DFT results

rev-vdW-DF2 gives fluorine replacing one silicon atom in the topmost atomic plane of the cobalt/silicon-terminated (100) surface of CoSi (optimized geometry has F off its nominal site) a F height above the topmost atoms of the clean surface of 0.88 Å, an off-centre displacement of the fluorine atom of 1.49 Å, a F–Co nearest-neighbour distance of 1.93 Å, a Bader charge of the fluorine atom of -0.65 e and a largest shift in a host atom's position of 0.11 Å. rev-vdW-DF2 gives atomic F on the stepped Mo(321) surface (most favorable site of the most weakly adsorbed atom at a surface coverage of 5.4 F atoms per nm² (3 per supercell), the rest left on the surface) a F height above the topmost atoms of the clean surface of 1.70 Å, a F–Mo nearest-neighbour distance of 2.07 Å, a minimum separation between this F and the remaining F adatoms of 2.73 Å and a Bader charge of the fluorine atom of -0.66 e. rev-vdW-DF2 gives subsurface interstitial F under the Si-terminated C54-TiSi2(111) surface (axes a < b < c, the most weakly bound atom of an adsorbed layer of 10.3 F atoms/nm² (7 per cell), with the others left on the surface, most stable site 2.15 to 4.3 Å deep) (remark: the clean surface is partly reconstructed; the layer reconstructs the surface, and other reconstructions may be lower; metastable, as a structure with a displaced host atom lies lower) a F height above the topmost atoms of the clean surface of -3.37 Å, a F–Si nearest-neighbour distance of 1.85 Å, a F–Ti nearest-neighbour distance of 2.06 Å, a minimum separation between this F and the remaining F adatoms of 5.16 Å and a Bader charge of the fluorine atom of -0.93 e. rev-vdW-DF2 gives an interstitial fluorine impurity just beneath the (111) face of platinum (energetically most favourable site up to 2.15 Å into the slab, at 2.1 F atoms per square nanometre) (remark: metastable, as a structure with a displaced host atom lies lower) a F height above the topmost atoms of the clean surface of -1.04 Å, a F–Pt nearest-neighbour distance of 2.06 Å and a Bader charge of the fluorine atom of -0.57 e. rev-vdW-DF2 gives the (112) slab of tetragonal MoSi$_{2}$ with one F atom substituted at the Mo site 3.1 Å below its Si-terminated surface (optimized geometry has F off its nominal site) a F height above the topmost atoms of the clean surface of -2.60 Å, an off-centre displacement of the fluorine atom of 0.89 Å, a F–Si nearest-neighbour distance of 1.76 Å, a Bader charge of the fluorine atom of -0.94 e and a largest shift in a host atom's position of 0.60 Å. rev-vdW-DF2 predicts that stepped Ir(211) with one Ir atom at a depth of 0.7 Å replaced by F (optimized geometry has F off its nominal site) (remark: metastable, as the impurity lies lower away from the site) has a F height above the topmost atoms of the clean surface of 0.07 Å, an off-centre displacement of the fluorine atom of 1.76 Å, a F–Ir nearest-neighbour distance of 2.15 Å, a Bader charge of the fluorine atom of -0.59 e and a largest shift in a host atom's position of 0.12 Å. rev-vdW-DF2 gives F in place of one Si atom 2.7 Å below the Si-terminated IrSi(011) surface (axes b < a < c) a F height above the topmost atoms of the clean surface of -3.07 Å, an off-centre displacement of the fluorine atom of 0.48 Å, a F–Ir nearest-neighbour distance of 2.18 Å, a F–Si nearest-neighbour distance of 2.66 Å, a Bader charge of the fluorine atom of -0.65 e and a largest shift in a host atom's position of 0.25 Å.